Compound	Space group	Functional	Formation energy [eV per atom]
HfZrC	Imma	GGA-PBEsol	-0.71
LaO(NO3)	Pmmn	r²SCAN	-1.80
Ga3Co4Ge	R3	r²SCAN	-0.11
CuCd2InSe4	I-42m	r²SCAN	-0.65
PtThS2	P3m1	rev-vdW-DF2	-1.32
Ti2ScN2	C2/m	r²SCAN	-1.71
LiCr2Mo3O12	P-1	r2SCAN+U	-2.08
LaCu7O12	Im-3	r2SCAN+U	-0.98
TiFeTe	F-43m	r²SCAN	-0.41
SrAs2O6	P-31m	r2SCANh	-1.94
Co2MgLu3	P4/mmm	r²SCAN	-0.19
chalcopyrite CdSiSb2	-	HSE06+D3	0.08
SrRbBO3	P6_3/mmc	r²SCAN	-2.69
Gd2Mo2O7	I41/a	r2SCAN+U	-2.91
CrFe3	Pm-3m	OFR2	0.09
TmNiSn	Pnma	r²SCAN	-0.71